Computed values

Calculations on Mn replacing Cu (MnCu) (site 4 of 4) in Al1 Cu4 Pt3 in R3m (25% Mn) with r2SCAN meta-GGA yield a mean density of states in a window of roughly ±0.4 eV centred on E_F of 0.520 states/eV per atom, a spin polarization ratio near the Fermi energy of -3.07 %, a M_tot per cell of 4.339 μB and a largest local magnetic moment (spin contribution) of 3.916 μB.
With GGA-PBEsol, we obtain for a (001)-oriented surface of indium arsenide (InAs) in P42/mnm (10.8 Å film) an IP of 4.84 eV. Experimentally, InAs (F-43m) has an ionisation energy of 5.31 eV (photothreshold).
Calculations on I substituting for Se (next to 4 Cd) in Cd3Hg3S4Se2 in P3m1 (1 in 6) with PBEsol+D3 (remark: doubtful: it includes the strain energy of another functional's geometry) yield a substitutional energy of 0.48 eV.
With r2SCAN meta-GGA, we obtain for Mn substituting for Cu in AuCu3 in P63/mmc (1 in 18) (remark: doubtful) a mean density of states in a window of roughly ±0.4 eV centred on E_F of 0.327 states/eV per atom.
Calculations on Ga8 Mg2 Pd1 in P4/mmm with r2SCAN meta-GGA yield a unit-cell edge length a of 4.183 angstrom and a lattice parameter c of 11.11 angstrom.
With r2SCAN meta-GGA, we obtain for ordered Cd0.75Hg0.25Se in Pmn21 a calculated band-gap energy of 0.65 eV.
With GGA-PBEsol, we obtain for a (10-10)-oriented surface of Ag1 Sn1 Y1 in P63mc (16.2 Å film) an E_surf of 1.45 J/m².
With SG4, we obtain for B substituting for C (next to 1 Si and 3 Ti) in Ti2SiMoC4 in P3m1 (1 in 16) a substitutional energy of 1.95 eV.